Calculated properties

| crystal | space group | functional | result |
|---|---|---|---|
| Nd2Mo4O15 | P-1 | DFT-r2SCAN | K0 50 GPa |
| WMn4Ru | F-43m | DFT-r2SCAN | size of the spin moment per manganese atom with spin-orbit interaction included 2.23 Bohr magnetons |
| LaNbO4 | I41/a | r²SCAN shifted to the HSE06 gap | direct optical absorption onset E_onset at 1 μm⁻¹ 5.86 eV; calculated offset of the absorption onset above the band gap 0.08 eV; direct optical absorption onset E_onset at 10 μm⁻¹ 5.96 eV; direct optical absorption coefficient α at λ = 589 nm 0.00 per μm; ideal solar cell efficiency for a 0.5 μm thick absorber with direct absorption only 0.0 % |
| NiAlF5 | Immm | r²SCAN+U | formation enthalpy -3.1 eV atom⁻¹ |
| Fe2AlGe | P4/mmm | DFT-r2SCAN | electronic density of states at the Fermi level N(EF) 0.65 per eV per atom |
| CaCdBr4 | C2/m | r²SCAN+rVV10 | hole mass 4° off the bc-plane normal 1.1 mₑ; hole effective mass mh* at 4° from [001] 4.5 mₑ; hole effective mass along the b axis 6.0 mₑ |
| ScPt2Si | Cmcm | DFT-r2SCAN | stiffness matrix element C44 63.2 GPa; stiffness matrix element C55 91.5 GPa; stiffness matrix element C66 96.7 GPa |
| KTi2Cl6 | C2/m | r²SCAN+U+rVV10 | electron density-of-states effective mass 3.8 mₑ; electron effective density of states (Nc) at room temperature 1.9e+20 cm^-3; energy offset of the next same-spin conduction band 0.76 eV; energy separation to the opposite-spin conduction band minimum 1.55 eV; effective mass (holes) 6.4 mₑ; valence band DOS mass 10 mₑ |
| 9R-barium ruthenate | - | r²SCAN shifted to the HSE06 gap | long-wavelength index of refraction 3.22; high-frequency dielectric constant 10.4; n(589 nm) 2.63; Δn(λ → ∞) 1.420; Δn(589 nm) 1.624; direct optical absorption onset E_onset at 1 μm⁻¹ 1.54 eV |
| Ca3CeMn4O12 | Pm | DFT-HSE06 | calculated energy gap for one spin direction 3.42 eV |
| Sc4Pd2AgAu | R-3m | DFT-r2SCAN | Vzz(Pd) 0.05 ×10²¹ V/m²; electric field gradient asymmetry η at the palladium nucleus 0.00; Pd quadrupolar coupling constant CQ (absolute value) 0.801 MHz; highest nuclear quadrupole resonance frequency of palladium 0.240 MHz; Vzz(Ag) -1.12 ×10²¹ V/m²; electric field gradient asymmetry η at the silver nucleus 0.00 |
| Y3Si4 | Cmcm | DFT-r2SCAN | K0 80 GPa |
| LaSeF | P-6m2 | DFT-r2SCAN | La 5d PDOS per atom integrated over occupied states 1.4; lanthanum 5d band centre (filled states only, valence band top at zero) -3.25 eV; La 4f PDOS per atom integrated over occupied states 0.2; lanthanum 4f band centre (filled states only, valence band top at zero) -2.44 eV; Se 4p PDOS per atom integrated over occupied states 4.7; selenium 4p band centre (filled states only, valence band top at zero) -1.26 eV |
| Hf4CoCuAs2 | Pm | DFT-r2SCAN | net magnetization 0.0 Bohr magnetons per atom |
| La2NiAuN | P4/mmm | DFT-r2SCAN | La 5d PDOS per atom integrated over occupied states 2.0; band center ε_5d − EF of occupied La states -2.61 eV; La 4f PDOS per atom integrated over occupied states 0.2; band center ε_4f − EF of occupied La states -2.25 eV; Ni 3d PDOS per atom integrated over occupied states 8.6; band center ε_3d − EF of occupied Ni states -2.11 eV |
| Cu3MoO5(SO4) | Pnma | r²SCAN+U | Vzz(Mo) 4.33 ×10²¹ V/m²; electric field gradient asymmetry η at the molybdenum nucleus 0.94; Mo quadrupolar coupling constant CQ (absolute value) 2.30 MHz; highest nuclear quadrupole resonance frequency of molybdenum 0.614 MHz; Vzz(S) -0.34 ×10²¹ V/m²; electric field gradient asymmetry η at the sulfur nucleus 0.60 |